First-principles data

Compound; Space group; Case; measured; Theory; Remark; Result
ditungsten trinitride; Cm; -; -; r2SCAN+SOC; doubtful: the average over energy may be far from the value at the Fermi level itself, and can even change the other way; N(E) within ~0.4 eV of E_F 0.086 states/eV per atom
Ga3AlSeTe5; Cm; Bi substituting for Te (site 2 of 5), 1 in 15; -; hybrid DFT (HSE06); -; computed electronic gap between occupied and empty levels 0.000 eV
SrHfO3; Cmcm; -; SrHfO3 (cubic perovskite, Pm-3m): band gap 6.1 eV; hybrid DFT (HSE06); -; "computed largest spacing between adjacent energy levels near the Fermi level 5.604 eV; computed electronic gap between occupied and empty levels 5.604 eV"
ZrSSe; Pnma; (010) surface, 5.8 Å film; -; DFT (r2SCAN); -; ionization potential 5.19 eV